substitutional H on the O site at the 180° domain wall lying in the (21-30) plane of wurtzite ZnO, IDB* domain wall, kink-to-kink distance 2½ cells, step carried by the kinks already present, charge state q = +1, planar defect density of 1 per 89 Å² of wall
functional: LDA on r2SCAN+rVV10 geometries
remark: not checked against measurements; uncorrected for its images' field, which can attract the wall
trapping energy of the defect at the domain wall, positive if attractive: 0.258 eV
magnitude of the defect energy difference between the two domains: 0.001 eV

Bi on the Ba site at the 180° ferroelectric domain wall on the (100) plane in tetragonal BaTiO3, pseudomorphic to SrTiO3, q = +1, defect coordinates (0, 0, 0) referred to the non-polar parent structure, defect coverage of one per 65 Å² of wall
functional: HSE06 on r2SCAN+rVV10 geometries
remark: not checked against measurements; the defect partly reverses its neighbours; uncorrected for its images' field, which can attract the wall
trapping energy of the defect at the domain wall, positive if attractive: 0.002 eV
magnitude of the defect energy difference between the two domains: 0.000 eV